- Ruddlesden-Popper Ba2SnO4 (space group I4/mmm), -1.2% biaxial strain in the (001) plane: CHGNet 0.3.0+D3(BJ) (machine-learned potential) lowest zone-centre optic mode frequency (negative when imaginary) 68.03 cm-1
- monoclinic AgCo2Al3 (space group No. 10): PET-OMat-S (machine-learned potential) lowest zone-centre optic mode frequency (negative when imaginary) 97.38 cm-1
- orthorhombic Al3As2Sb (space group No. 44), +1% uniaxial strain along [010]: MACE-MPA-0 (machine-learned potential) lowest zone-centre optic mode frequency (negative when imaginary) 79.11 cm-1
- ZnTe (space group P6422), +1.5% biaxial strain in the (0001) plane: PBEsol lowest zone-centre optic mode frequency (negative when imaginary) 52.05 cm-1
- trigonal copper(I) gallium oxide (space group No. 156): SevenNet-l3i5 (machine-learned potential) lowest zone-centre optic mode frequency (negative when imaginary) 54.33 cm-1
- orthorhombic ErV2CoH6 (space group No. 38): PET-OMat-S (machine-learned potential) (remark: not the ground state) lowest zone-centre optic mode frequency (negative when imaginary) -545.6 cm-1
- orthorhombic ScHf2NbO8 (space group No. 35): MACE-MPA-0 (machine-learned potential) lowest zone-centre optic mode frequency (negative when imaginary) 61.16 cm-1
- trigonal RhPt2Ni (space group No. 156): PET-OMat-S (machine-learned potential) lowest zone-centre optic mode frequency (negative when imaginary) 36.22 cm-1
- wurtzite indium(III) arsenide, +1% biaxial strain in the (11-20) plane, other dimensions held: PBEsol lowest zone-centre optic mode frequency (negative when imaginary) 38.47 cm-1
- akimotoite (magnesium metasilicate), +2% uniaxial strain along [0001]: r2SCAN+rVV10 lowest zone-centre optic mode frequency (negative when imaginary) 278.7 cm-1
- high-pressure hexagonal dilithium carbonate: PBE lowest zone-centre optic mode frequency (negative when imaginary) 59.31 cm-1
- Sc2BN3 (space group P-3m1): r²SCAN lowest zone-centre optic mode frequency (negative when imaginary) -536.5 cm-1
- NbSe2, sheet, +1.5% biaxial strain in its plane: PBE lowest zone-centre optic mode frequency (negative when imaginary) 120.0 cm-1
- trigonal ordered In0.5Al0.5Sb (space group No. 156), +1.5% uniaxial strain along [11-20], other dimensions held: PBEsol lowest zone-centre optic mode frequency (negative when imaginary) 35.84 cm-1
- gallium(II) telluride, atomically thin sheet: PBE+D3(BJ) lowest zone-centre optic mode frequency (negative when imaginary) 42.51 cm-1
- monoclinic ordered Sn0.75Si0.25O2 (space group No. 3), on the lattice of Sn3GeO8: PBEsol lowest zone-centre optic mode frequency (negative when imaginary) 135.4 cm-1
- rhombohedral CaFe2ZrO6 (space group No. 155): MACE-MPA-0 (machine-learned potential) lowest zone-centre optic mode frequency (negative when imaginary) -241.2 cm-1
- GaAlNP (space group Pmm2): r²SCAN lowest zone-centre optic mode frequency (negative when imaginary) 155.6 cm-1
- trigonal hafnium(IV) telluride (space group No. 164): rev-vdW-DF2 lowest zone-centre optic mode frequency (negative when imaginary) 91.26 cm-1
- orthorhombic KLaTi2O6 (space group No. 38), -0.5% biaxial strain in the (001) plane: PET-OMAD-S (machine-learned potential) lowest zone-centre optic mode frequency (negative when imaginary) 46.87 cm-1
- TiW (space group Pm-3m), +0.5% biaxial strain in the (001) plane: PBE lowest zone-centre optic mode frequency (negative when imaginary) 236.2 cm-1
- hexagonal hafnium mononitride (space group No. 194): MACE-MPA-0 (machine-learned potential) lowest zone-centre optic mode frequency (negative when imaginary) 115.6 cm-1
- tetragonal ordered InP0.5As0.5 (space group No. 115): PET-OMAD-S (machine-learned potential) lowest zone-centre optic mode frequency (negative when imaginary) 58.41 cm-1
- tetragonal RuCoAl2 (space group No. 123), +2.25% shear strain between [110] and [001]: MACE-MPA-0 (machine-learned potential) lowest zone-centre optic mode frequency (negative when imaginary) 165.0 cm-1
- SrBiCuS3 (space group Cmcm): AM05 lowest zone-centre optic mode frequency (negative when imaginary) 43.54 cm-1
- trigonal KTlI2 (space group No. 164): MACE-MPA-0 (machine-learned potential) lowest zone-centre optic mode frequency (negative when imaginary) 29.59 cm-1
- hexagonal silicon dioxide (space group No. 181), +3% biaxial strain in the (0001) plane: PBE lowest zone-centre optic mode frequency (negative when imaginary) 54.56 cm-1
- Ta3VO10 (space group Pm): PET-OMat-S (machine-learned potential) lowest zone-centre optic mode frequency (negative when imaginary) -526.2 cm-1
- InAlN2 (space group P-6m2): PBEsol lowest zone-centre optic mode frequency (negative when imaginary) -325.8 cm-1
- tetragonal Rb3K3Ag2O2 (space group No. 115): SevenNet-0 (machine-learned potential) lowest zone-centre optic mode frequency (negative when imaginary) 35.32 cm-1
- hexagonal graphite (carbon), -2.4% biaxial strain in the (0001) plane, other dimensions held: rev-vdW-DF2 lowest zone-centre optic mode frequency (negative when imaginary) 46.29 cm-1
- hexagonal zirconium boride (space group No. 191), on the lattice of AlB2: revPBE lowest zone-centre optic mode frequency (negative when imaginary) 564.5 cm-1